First-principles data

We ran PBEsol on AlB2GaO7Sr (R3) (remark: without LO-TO splitting) and found that its ω_max(Γ) is 1269 1/cm.